First-principles data

When rhombohedral CdAs2PbO6 (space group R3, #146) is calculated with r2SCAN meta-GGA (remark: without LO-TO splitting), the highest zone-center phonon is 767 cm⁻¹.

We ran GGA-PBEsol on PdNiGe (space group P4/nmm) (remark: without LO-TO splitting) and found that its highest zone-center phonon is 297 cm⁻¹.